DFT results

At the DFT (r2SCAN) level, Ca on the Na site in CsNa₂H₃ [Immm] (sublattice concentration 1/18) shows a cell length a of 4.214 Å, a lattice parameter b of 4.736 Å, a cell length c of 11.96 Å, a mean dopant–neighbour distance over the 5 closest atoms of 2.280 Å and an atomic volume change ΔΩ/Ω0 of 1.565 %.
At the DFT (r2SCAN) level, a (110)-oriented HfPdAgIn surface [F-43m] (thickness t = 11.6 Å) shows a computed energy band gap of 0.0 eV.
According to hybrid DFT (HSE06), a neutral vacancy on the Al sublattice in Ti₂MoAlC₂ [P6₃mc] (pure-element reservoirs, 48-atom supercell) (remark: doubtful: it includes the strain energy of another functional's geometry) has a defect formation enthalpy ΔHf of 3.4 eV.
At the rSCAN level, a (001)-oriented CaMgS₂ surface [Cmcm] (thickness t = 10.9 Å) (remark: doubtful: it includes the strain energy of another functional's geometry) shows a surface energy of 0.3 J m⁻².